Crystal & Space group & Theory & Volume [Å³ per atom] \\
\hline
In3AlSb3P & Pmm2 & MACE-MPA-0 (machine-learned potential) & 31.4 \\
monoclinic Mg$_5$CdSe$_4$S$_2$ & Cm & DFT-PBEsol & 25.2 \\
tetragonal Cs$_5$Sr$_2$Bi$_3$ & I4/mmm & PET-OMat-S+D3(BJ) (machine-learned potential) & 50.3 \\
orthorhombic CdCoF$_4$ & Cmmm & RPBE & 14.7 \\